DFT results

formula, symmetry, system, functional, remark, surface energy per unit area [J m⁻²]
Ni2GeSi, Pmm2, "(110) facet, film 9.0 angstroms in thickness", GGA-PBE, doubtful: it includes the strain energy of another functional's geometry, 0.8